Calculated properties

Calculations on a surface Ga atom (bonded to 3 N, and to 2 F of the adsorbate; 1.8 Å below the adsorbate-free surface's top heavy atom) beside reacted MoF6 (turned into F6MoO (with O from the slab, on Ga)) on GaN(0001), with OH on three in four of the top Ga atoms and H2O on the rest (coverage 0.95 per nm²) with r²SCAN ΔSCF on r²SCAN+rVV10 geometries (remark: its lab check passed, but had no case like this; the slab has an unscreened polarization field; the surface is metastable, as it has a lower form; other products may be lower) yield a core-hole screening contribution to the Ga 2p3/2 BE shift relative to the substrate signal of 0.43 eV.